| compound | space group | case | method | remark | result |
|---|---|---|---|---|---|
| clean (100) surface of TiN | - | reaction Mo(cht)(CO)3 → Mo(cht)(CO)2* + CO* (Mo(cht)(CO)3 = tricarbonyl(cycloheptatriene)molybdenum) at a full inhibitor layer of butanethiol (bound by BuSH → C4H9S* + ½ H2; 5.6 per nm²), supercell area 1.78 nm², p_gas = 10 Pa | transition-state theory on optB88-vdW//r²SCAN+rVV10 | not checked against measurements; from a constrained structure, not a true saddle; its electronic state is in doubt; the reference layer relaxed to a lower form; with estimated vibrations | lg(k/s⁻¹) for the reaction starting from the adsorbed state, 250 °C -56.0 |
| reaction [Si(C6H5O2)(OH)3](aq) ⇌ [Si(C6H4O2)(OH)3]⁻(aq) + H⁺(aq) | - | ligand, in any protonation state: catecholate | PBE0-D3(BJ)/SMD//B3LYP-D4 with 12 explicit outer waters | the same calculation in ωB97M-V/SMD missed its lab check; the method's mean absolute error on like measurements is 2.2 log units | acidity constant pK_a at 25 °C 4.1 |
| aqueous conversion of [Ba(C3H2O4)(H2O)6] (distorted dodecahedral, singlet, ligand bound by 2 carboxyl O) to [Ba(C3H2O4)(H2O)6] (capped square antiprismatic, singlet, ligand bound by 3 carboxyl O) | - | ligand, in any protonation state: malonate | ωB97M-V/SMD//B3LYP-D4 with no outer waters | not checked against measurements | standard ΔG at 25 °C 8.0 kJ mol⁻¹ |
| gas-phase electron-impact dissociative ionization NI2 + e⁻ → I⁺ + NI + 2e⁻ | - | - | r²SCAN-D4//ωB97X-D3(BJ) | not checked against measurements | thermodynamic energy threshold E_thr at 0 K 11.66 eV |
| hydroxylated wurtzite ZnO(0001), with 5.6 bridging OH per nm² | - | reaction O-H* + WF6 → O-WF5* + HF (first ligand exchange), 1.08 nm² cell | r²SCAN+rVV10 | not checked against measurements; a more strongly bound state lies off this path; other bonds change too; the polar slab has an unscreened field | precursor-state adsorption energy before reaction (negative = bound) -2.94 eV |
| gaseous AlMe(NEtMe)⁺ | - | cation of: (ethylmethylamido)(methyl)aluminium | ωB97M-V//ωB97X-D3(BJ) | - | 2S+1 (ground state) 1 |
| the reaction Al(Me-amd)(CH3)2* → Al(Me-amd)(CH3)* + CH3* on Co(0001) | - | Me-amd: N,N'-dimethylacetamidinate | r²SCAN+rVV10//rev-vdW-DF2 | this method puts whole depositions too far uphill | ΔE_r (each adsorbed species calculated separately) -0.47 eV |
| In-Zn-O in the amorphous phase (In:Zn at. ratio 2:1) | - | O atom (bonded to 3 In; 3.14 Å from the defect) at interstitial H (charge +1; as a hydroxyl; nearest metals In at 2.6 Å, Zn at 2.6 Å, In at 2.7 Å, In at 3.1 Å and In at 3.2 Å) | HSE06 on r²SCAN geometries | such values missed their lab check; a learned potential made the glass; includes a lasting rearrangement of the glass | oxygen-17 quadrupolar coupling C_Q -4.68 MHz |
| gaseous Co(NMe2) | - | name: (dimethylamido)cobalt | PBE0-D3(BJ)//ωB97X-D3(BJ) | not checked against measurements; a ground state's spin is unsure; an electronic state is unsure; not a one-electron transition, so may not be a spectrum's first strong band | first vertical ionization energy 6.61 eV |
| w-AlN | - | point defect V_N, charge -2, spin 1/2, about Cs symmetry, nucleus: Al with 3 N at 1.95 to 1.96 Å, 2.69 Å from the atom with the most spin, mean of 2 alike | r²SCAN on HSE06 geometries | the sign means little, as η is near 1 | ²⁷Al quadrupolar coupling constant -5.70 MHz |
| WSi2 | - | step along [1-10] on the (110) surface, C11b structure, unreconstructed, one layer high, from the vicinal (2 2 -1) surface with terraces 15.6 Å wide, third lowest-energy edge termination in PBEsol at midway chemical potentials, whose least coordinated atom is W with 5 neighbours, with 1 fewer Si atom per period than the crystal and its terraces would have, mean over the W atoms with 8 neighbours within 3.13 Å | DFT (PBEsol) | - | displacement Δz from the ideal bulk site along the outward normal of the vicinal surface -0.12 Å; mean bond-length relaxation (d − d_bulk)/d_bulk -1.2 %; mean energy of the filled d states (E_F set to zero) -2.37 eV |
| the reaction Ta(NH3)Br5* → Ta(NH3)Br4* + Br* on N-terminated ε-TaN(10-11) | - | - | optB88-vdW//rev-vdW-DF2 | the same calculation in rev-vdW-DF2 missed its lab check; the saddle is mainly another motion than the bond's breaking | E_a from the adsorbed reactant 0.06 eV |
| added fluorine atom in amorphous Ti35Al15N50 | - | in one cell, at the most stable site, with nearby atoms Al 1.81, Ti 2.05, N 2.52 Å away, without zero-point energy | PBEsol on rescaled r²SCAN geometries | not checked against measurements; a most stable site has a host atom moved to another place, and a lower one may have been missed; a learned potential made the glass | solution energy E_sol at the lowest-energy site (per atom, referenced to F2 gas) -4.48 eV |
| interstitial F at the Σ5 (210)[001] symmetric tilt grain boundary in fluorite NiSi2 | - | most stable site, one solute atom per 1.30 nm² | r2SCAN meta-GGA | - | shortest F-Si distance from the solute 1.64 Å; q_Bader of the F solute -0.94 e; Voronoi volume V_V of solute F 16.0 Å³ |
| an isolated pair of neutral Tl atoms | - | lowest electronic state found, relative to the separate atoms | scalar-relativistic LDA | not checked against measurements; lacks spin-orbit coupling, which matters here | E_int at R = 2 Å 3.943 eV; E_int at R = 2.2 Å 0.494 eV; E_int at R = 2.4 Å -0.925 eV; E_int at R = 2.6 Å -1.431 eV |
| alpha-quartz SiO2 | P3_221, No. 154 | Zr_Si–O_i, charge +2, spin 1, about C1 symmetry, nucleus: O with 1 O at 1.22 Å and 1 Si at 1.91 Å, 1.22 Å from the atom with the most spin | r²SCAN on HSE06 geometries | in a test radical the isotropic part was over 25% off the all-electron value | a_iso(¹⁷O) -58.0 MHz; oxygen-17 anisotropic hyperfine constant b, defined by A∥ = a + 2b 33.1 MHz |
| CH3C(O)CHCCH2* → CH3CCHCCH2* + O* on Al/Sc-terminated Al3Sc(111) | - | - | rev-vdW-DF2 | not checked against measurements | ΔE_r (each adsorbed species calculated separately) -1.45 eV |
| reactant complex (RC) for the ligand-exchange reaction Rh(CH2CHCH2)(CO)2 + AlH3 → RhH(CO)2 + AlH2(CH2CHCH2) in the gas phase | - | S = 0 | PW6B95-D3(BJ)//ωB97X-D3(BJ) | not checked against measurements | enthalpy change from the free reactants at 298 K -67.4 kJ mol⁻¹ |
| reaction Mo(Cp)* → Mo* + (Cp)* on Si-terminated tetragonal MoSi2(112) | - | - | harmonic transition-state theory on optB88-vdW//rev-vdW-DF2 | the same calculation in rev-vdW-DF2 missed its lab check on barriers; the surface itself rearranges; a much lower path may exist | log10 of the reverse rate coefficient in s⁻¹ per surface site at 300 °C, for unit coverages of the reacting species 8.9 |
| gas-phase reaction Si(NEt2)4 → SiH(NEt2)3 + EtN=CHMe | - | - | PBE0-D3(BJ) | not checked against measurements | Δ‡H at 298 K (one step) 316.1 kJ mol⁻¹; single-step entropy of activation, ΔS‡, at 298 K and 1 bar 1 J/(mol K) |
| 4H-SiC | - | point defect O_C, at the h site of C, total magnetic moment 0 μ_B for q = +2 and 1 μ_B for q = +1 | HSE06 hybrid DFT | - | total mass-weighted distortion ΔQ (+2/+1) 2.27 amu^½ Å; maximum displacement of any atom between the q = +2 and q = +1 geometries 0.44 Å |
| Sr4In2N | I4_1/amd, No. 141 | r²SCAN geometry | DFT (PBEsol) | - | mean Fermi velocity v_F 3.31 ×10⁵ m/s |
| Co on the Si site at the (110) twin boundary in MnP-type NiSi | - | areal solute density 1.47 atoms/nm² | DFT-LDA | - | magnetic moment of the Co impurity 0.92 Bohr magnetons |
| dissociative attachment process e + PbH2 → H + PbH⁻ in the gas phase | - | - | r²SCAN-D4//ωB97X-D3(BJ) | not checked against measurements | thermodynamic energy threshold E_thr at 0 K 1.11 eV |